Computed values

When Sn-119 Moessbauer spectrometry of cubic vacancy-ordered double perovskite rubidium hexaiodostannate(IV) is calculated with r2SCAN+rVV10, the Sn Mössbauer isomer shift with respect to CaSnO3 or SnO2 is 1.43 mm/s and the Sn quadrupole splitting is 0.00 mm/s.
We ran r2SCAN on Tm3Au3Sb4 [I-43d] and found that its bulk modulus is 90 GPa.
When PdTiF6 [R-3] is calculated with r2SCAN, the mean Bader effective charge Q_B of Pd is 1.43 e, the mean Bader effective charge Q_B of Ti is 2.55 e and the mean Bader effective charge Q_B of F is -0.66 e.
We ran r2SCAN on Hf3ZrRu2 [P4/mmm] and found that its bulk modulus is 150 GPa.